We ran DFT-HSE06 on trigonal MgBe$_7$O$_8$ in P3m1 (temperature: 300, grain: 20) and found that its HSE06 lattice thermal conductivity κ$_{lat}$ in the c direction at 300 K from the phonon Boltzmann equation is 56.32 W/mK.
We ran DFT-r2SCAN on the (10-1) surface of RbNb3Se3 in P21/m and found that its workfunction is 3.4 eV.